First-principles data

With PW91, we obtain for CuBiSeO(100) (space group P4/nmm) (3.9 Å film) (remark: doubtful: it includes the strain energy of another functional's geometry) a surface formation energy of 0.35 J m⁻².

With HSEsol, we obtain for a 2D sheet of PtMnS₄ (remark: doubtful: the step to a band edge, which was taken from another method's bands, may not hold here) a calculated energy gap of 0.96 eV.

With PBEsol, we obtain for the (11-20) surface of SnSiGe2 (space group R3m) (8.2 Å film, hydrogen-capped) an electron affinity of 3.52 eV.

With LDA, we obtain for substitutional Na on the Sr site in fluorite-type SrF₂ (1 in 8) a net spin magnetisation per cell of 1 μB and a largest local magnetic moment (spin contribution) of 0.075 μB.

Calculations on Zn2SnGeS6 (space group R3) with revTPSS (remark: doubtful: it includes the strain energy of another functional's geometry) yield a ΔHf of -0.36 eV/atom.

With PBE, we obtain for a neutral Cr-on-Au antisite in CrAuO₂ (space group R3̄m) (28-atom cell, from the pure elements) an E_f of -0.72 eV.

With PBEsol, we obtain for a (110) film of Ta (about 9 Å thick, with Ti for the outermost Ta) a D(E) averaged from about 0.2 eV below to about 0.2 eV above EF of 1.688 states/eV per atom, a spin polarisation near the Fermi level of 3.92 % and a largest local magnetic moment (spin contribution) of 0.980 μB.

Calculations on a neutral Ge vacancy (site 8 of 8) in Ge2Si (space group P3m1) (36-atom cell, Si-rich) with RPBE (remark: doubtful: it includes the strain energy of another functional's geometry) yield an E_f of 2.00 eV.

Experiment gives bulk Sb2Te3 (tetradymite, R-3m) a band gap of 0.3 eV (298 K). With r²SCAN, we obtain for a 2D sheet of Sb₂Te₃ (space group R3̄m) (3 layers) a calculated energy gap of 0.32 eV.

Calculations on a 2D sheet of InB₂N₃ (space group R3̄c) (2 layers) with LDA yield an ionization energy of 5.86 eV.

Calculations on Ge substituting for In (site 1 of 3) in In3Al2As4Sb (space group P1) (1 in 9) with r²SCAN (remark: doubtful) yield a substitutional energy of 1.52 eV.

In the lab, GeTe (R3m) shows a density of 6.2 g/cm³. With PBE, we obtain for GeTe (space group Pnma) a lattice parameter a of 12.11 Å, a cell length b of 4.230 Å, a lattice constant c of 4.300 Å, a mass per unit volume of 6.036 g/cm^3, an avg. NN distance rNN of 2.881 Å and a min. internuclear distance of 2.881 Å.